Calculated properties

GGA-PBEsol gives tetragonal ordered Hf₀.₅Zr₀.₅O₂ in P4̄m2 (uniaxial [001] strain of -3%) a static k value of 42. When Hf0.5Zr0.5O2 (alloy, Pca21) is measured, the static permittivity is 33.66 (at 100 kHz, 12 nm ALD ferroelectric film between TiN electrodes, annealed at 500 °C, from butterfly-shaped voltage sweep, capacitance-voltage). GGA-PBEsol gives trigonal GaAl₂P₃ in P3m1 (in the unit cell of GaAl₂As₃) a static k value of 13. GGA-PBEsol gives Zn2SSe in P-4m2 (+1.5% biaxial strain in the (100) plane) a static k value of 10. GGA-PBEsol gives GeC in P3m1 (-3% biaxial strain in the (0001) plane) a static k value of 11. DFT-LDA predicts that Na3PS4 in P-421c has a static k value of 10. GGA-PBEsol gives Al2O3 in C2/c a static k value of 7. Experiment gives Al2O3 (corundum, R-3c) a static permittivity of 10 (microwave ceramic). GGA-PBEsol gives monoclinic ordered Sc₀.₅Al₀.₅N in C2/m (ε_biax = +1.6% in the (010) plane, all other strains zero) a static k value of 55. GGA-PBEsol gives rhombohedral CaZnO₂ in R3m a static k value of 10. GGA-PBEsol gives MgZn2O3 in I-4m2 (-0.5% biaxial strain in the (100) plane) a static k value of 8. GGA-PBEsol predicts that tetragonal Ca₂ZnN₂ in I4/mmm (+1.6% equibiaxial strain in (001)) (remark: doubtful) has a static k value of 17. GGA-PBEsol gives rock-salt AgCl in Fm3̄m (applied [001]–[110] shear of +3%) a static k value of 12. As measured, unstrained AgCl (Fm-3m) has a static permittivity of 11.2 (298 K, at 1 MHz). GGA-PBEsol gives KTaO3 in Pm-3m (remark: doubtful) a static k value of 265. In experiments on KTaO3 (Pm-3m), the static permittivity is 242 (cubic perovskite, 298 K). GGA-PBE predicts that orthorhombic ordered Na₀.₂₅Li₀.₇₅H in Pmmm (+0.75% equibiaxial strain in (100)) has a static k value of 40. GGA-PBEsol gives trigonal CaH₁₂O₆Br₂ in P321 (uniaxial [0001] strain of +1%) a static k value of 8. GGA-PBEsol gives wurtzite MgS a static k value of 7. As measured, MgS (rock salt, Fm-3m) has a static permittivity of 11. GGA-PBEsol predicts that rhombohedral ordered Ge₀.₅Si₂.₅N₄ in R3̄m (+0.75% equibiaxial strain in (0001)) has a static k value of 14.